Calculated properties

| Formula | Space group | Case | experiment | Theory | Calculated band gap [eV] |
|---|---|---|---|---|---|
| PbHg7Zn8S16 | P1 | start: r²SCAN | - | GW (G0W0@r2SCAN) | 1.58 |
| Na2CrF4 | P2_1/c | - | - | r2SCANh | 3.09 |
| Ca4ZnO5 | R-3m | - | - | DD-RSH-CAM with spin-orbit coupling | 6.38 |
| 3R-WS2 | R3m | - | optical gap 2.07 eV (3R) | HSE06 | 1.63 |